Computed values

formula & system & functional & remark & transition-state energy relative to the separated reactants [eV] & backward reaction barrier [eV] \\
\hline
α-cristobalite SiO2(101) with 4.9 single silanols per nm² & reaction O-SiMe2(NMe2)* + O3 → O-SiMe2(NMeCH2-OOOH)* (oxidant's insertion; following O-H* + SiMe2(NMe2)2 → O-SiMe2(NMe2)* + HNMe2; the grafted Si is bonded to one O of the surface), 1.63 nm² cell & r²SCAN+rVV10 & not checked against measurements; a lower path may exist; one determinant describes ozone poorly & -0.31 & 1.79 \\